DFT results

We ran Boltzmann equation in PET-MAD, on a structure that the potential relaxed and DFT didn't on Mg2SeS (P-4m2) (temperature: 300) and found that its share of the lattice thermal conductivity that is tunnelling between modes at 300 K by the Boltzmann equation in a learned potential is 0.40 %, its share of the heat-carrying phonons' scattering that is by four-phonon collisions at 300 K by the Boltzmann equation in a learned potential is 10.4 %, its free path beyond which half of the heat is carried at 300 K by the Boltzmann equation in a learned potential is 106.5 nm, its lattice thermal conductivity along a at 300 K by the Boltzmann equation in a learned potential is 23.48 W/(m K), its lattice thermal conductivity along b at 300 K by the Boltzmann equation in a learned potential is 23.48 W/(m K) and its lattice thermal conductivity along c at 300 K by the Boltzmann equation in a learned potential is 18.27 W/(m K).
When Lu₂HfS₅ (C2/m) (temperature: 300) is calculated with Boltzmann equation in PET-MAD, on a structure that the potential relaxed and DFT didn't, the share of the lattice thermal conductivity that is tunnelling between modes at 300 K by the Boltzmann equation in a learned potential is 4.00 %, the free path beyond which half of the heat is carried at 300 K by the Boltzmann equation in a learned potential is 30.8 nm, the lattice thermal conductivity along a at 300 K by the Boltzmann equation in a learned potential is 3.70 W/(m K), the lattice thermal conductivity along b at 300 K by the Boltzmann equation in a learned potential is 6.45 W/(m K) and the lattice thermal conductivity along c at 300 K by the Boltzmann equation in a learned potential is 1.72 W/(m K).
We ran Boltzmann equation in PET-MAD, on a structure that the potential relaxed and DFT didn't on ZnBe₃Te₄ (I4̄2m) (temperature: 300) and found that its share of the lattice thermal conductivity that is tunnelling between modes at 300 K by the Boltzmann equation in a learned potential is 0.31 %, its share of the heat-carrying phonons' scattering that is by four-phonon collisions at 300 K by the Boltzmann equation in a learned potential is 7.5 %, its free path beyond which half of the heat is carried at 300 K by the Boltzmann equation in a learned potential is 210.9 nm, its lattice thermal conductivity along a at 300 K by the Boltzmann equation in a learned potential is 23.92 W/(m K), its lattice thermal conductivity along b at 300 K by the Boltzmann equation in a learned potential is 23.92 W/(m K) and its lattice thermal conductivity along c at 300 K by the Boltzmann equation in a learned potential is 20.94 W/(m K).
When MgBeSi2As4 (I-4) (temperature: 300) is calculated with Boltzmann equation in PET-MAD, on a structure that the potential relaxed and DFT didn't, the share of the lattice thermal conductivity that is tunnelling between modes at 300 K by the Boltzmann equation in a learned potential is 0.20 %, the share of the heat-carrying phonons' scattering that is by four-phonon collisions at 300 K by the Boltzmann equation in a learned potential is 9.7 %, the free path beyond which half of the heat is carried at 300 K by the Boltzmann equation in a learned potential is 267.9 nm, the lattice thermal conductivity along a at 300 K by the Boltzmann equation in a learned potential is 36.59 W/(m K), the lattice thermal conductivity along b at 300 K by the Boltzmann equation in a learned potential is 36.59 W/(m K) and the lattice thermal conductivity along c at 300 K by the Boltzmann equation in a learned potential is 33.65 W/(m K).
We ran Boltzmann equation in PET-MAD, on a structure that the potential relaxed and DFT didn't on Y3Cu2AuTe6 (P31m) (temperature: 300) and found that its share of the lattice thermal conductivity that is tunnelling between modes at 300 K by the Boltzmann equation in a learned potential is 17.90 %, its share of the heat-carrying phonons' scattering that is by four-phonon collisions at 300 K by the Boltzmann equation in a learned potential is 15.1 %, its free path beyond which half of the heat is carried at 300 K by the Boltzmann equation in a learned potential is 27.8 nm, its lattice thermal conductivity along a at 300 K by the Boltzmann equation in a learned potential is 0.96 W/(m K), its lattice thermal conductivity along b at 300 K by the Boltzmann equation in a learned potential is 0.96 W/(m K) and its lattice thermal conductivity along c at 300 K by the Boltzmann equation in a learned potential is 0.76 W/(m K).
When TlTaWSe₄ (Pbcm) (temperature: 300) is calculated with Boltzmann equation in PET-MAD, on a structure that the potential relaxed and DFT didn't, the share of the lattice thermal conductivity that is tunnelling between modes at 300 K by the Boltzmann equation in a learned potential is 2.81 %, the share of the heat-carrying phonons' scattering that is by four-phonon collisions at 300 K by the Boltzmann equation in a learned potential is 10.6 %, the free path beyond which half of the heat is carried at 300 K by the Boltzmann equation in a learned potential is 20.8 nm, the lattice thermal conductivity along a at 300 K by the Boltzmann equation in a learned potential is 5.63 W/(m K), the lattice thermal conductivity along b at 300 K by the Boltzmann equation in a learned potential is 0.47 W/(m K) and the lattice thermal conductivity along c at 300 K by the Boltzmann equation in a learned potential is 4.53 W/(m K).
When Cu₂AuTaTe₄ (P4̄2m) (temperature: 300) is calculated with Boltzmann equation in PET-MAD, on a structure that the potential relaxed and DFT didn't, the share of the lattice thermal conductivity that is tunnelling between modes at 300 K by the Boltzmann equation in a learned potential is 1.55 %, the share of the heat-carrying phonons' scattering that is by four-phonon collisions at 300 K by the Boltzmann equation in a learned potential is 14.2 %, the free path beyond which half of the heat is carried at 300 K by the Boltzmann equation in a learned potential is 147.0 nm, the lattice thermal conductivity along a at 300 K by the Boltzmann equation in a learned potential is 2.60 W/(m K), the lattice thermal conductivity along b at 300 K by the Boltzmann equation in a learned potential is 2.60 W/(m K) and the lattice thermal conductivity along c at 300 K by the Boltzmann equation in a learned potential is 2.64 W/(m K).
We ran Boltzmann equation in PET-MAD, on a structure that the potential relaxed and DFT didn't on Cs₃GaOS₂ (P2₁/c) (temperature: 300) and found that its share of the lattice thermal conductivity that is tunnelling between modes at 300 K by the Boltzmann equation in a learned potential is 33.46 %, its share of the heat-carrying phonons' scattering that is by four-phonon collisions at 300 K by the Boltzmann equation in a learned potential is 12.1 %, its free path beyond which half of the heat is carried at 300 K by the Boltzmann equation in a learned potential is 12.4 nm, its lattice thermal conductivity along a at 300 K by the Boltzmann equation in a learned potential is 0.43 W/(m K), its lattice thermal conductivity along b at 300 K by the Boltzmann equation in a learned potential is 0.38 W/(m K) and its lattice thermal conductivity along c at 300 K by the Boltzmann equation in a learned potential is 0.43 W/(m K).
We ran Boltzmann equation in PET-MAD, on a structure that the potential relaxed and DFT didn't on ZnTeO4 (Cmmm) (temperature: 300) and found that its share of the lattice thermal conductivity that is tunnelling between modes at 300 K by the Boltzmann equation in a learned potential is 1.81 %, its share of the heat-carrying phonons' scattering that is by four-phonon collisions at 300 K by the Boltzmann equation in a learned potential is 14.2 %, its free path beyond which half of the heat is carried at 300 K by the Boltzmann equation in a learned potential is 58.7 nm, its lattice thermal conductivity along a at 300 K by the Boltzmann equation in a learned potential is 16.54 W/(m K), its lattice thermal conductivity along b at 300 K by the Boltzmann equation in a learned potential is 5.26 W/(m K) and its lattice thermal conductivity along c at 300 K by the Boltzmann equation in a learned potential is 26.46 W/(m K).
When InAlSiO₄ (R3c) (temperature: 300) is calculated with Boltzmann equation in PET-MAD, on a structure that the potential relaxed and DFT didn't, the share of the lattice thermal conductivity that is tunnelling between modes at 300 K by the Boltzmann equation in a learned potential is 24.14 %, the share of the heat-carrying phonons' scattering that is by four-phonon collisions at 300 K by the Boltzmann equation in a learned potential is 13.2 %, the free path beyond which half of the heat is carried at 300 K by the Boltzmann equation in a learned potential is 25.0 nm, the lattice thermal conductivity along a at 300 K by the Boltzmann equation in a learned potential is 1.86 W/(m K), the lattice thermal conductivity along b at 300 K by the Boltzmann equation in a learned potential is 1.86 W/(m K) and the lattice thermal conductivity along c at 300 K by the Boltzmann equation in a learned potential is 1.98 W/(m K).
We ran Boltzmann equation in PET-MAD, on a structure that the potential relaxed and DFT didn't on ScO2H (Pnma) (temperature: 300) and found that its share of the lattice thermal conductivity that is tunnelling between modes at 300 K by the Boltzmann equation in a learned potential is 2.55 %, its share of the heat-carrying phonons' scattering that is by four-phonon collisions at 300 K by the Boltzmann equation in a learned potential is 6.3 %, its free path beyond which half of the heat is carried at 300 K by the Boltzmann equation in a learned potential is 29.6 nm, its lattice thermal conductivity along a at 300 K by the Boltzmann equation in a learned potential is 9.07 W/(m K), its lattice thermal conductivity along b at 300 K by the Boltzmann equation in a learned potential is 10.90 W/(m K) and its lattice thermal conductivity along c at 300 K by the Boltzmann equation in a learned potential is 23.73 W/(m K).
When CsSrAsSe₄ (P2₁2₁2₁) (temperature: 300) is calculated with Boltzmann equation in PET-MAD, on a structure that the potential relaxed and DFT didn't, the share of the lattice thermal conductivity that is tunnelling between modes at 300 K by the Boltzmann equation in a learned potential is 33.69 %, the share of the heat-carrying phonons' scattering that is by four-phonon collisions at 300 K by the Boltzmann equation in a learned potential is 12.3 %, the free path beyond which half of the heat is carried at 300 K by the Boltzmann equation in a learned potential is 10.0 nm, the lattice thermal conductivity along a at 300 K by the Boltzmann equation in a learned potential is 0.24 W/(m K), the lattice thermal conductivity along b at 300 K by the Boltzmann equation in a learned potential is 0.42 W/(m K) and the lattice thermal conductivity along c at 300 K by the Boltzmann equation in a learned potential is 0.40 W/(m K).